First-principles data

When chalcopyrite CuGaSe$_2$ is calculated with HSEsol, the calculated minimum direct energy gap is 1.411 eV. Experimentally, it has a band gap of 1.68 eV (bulk).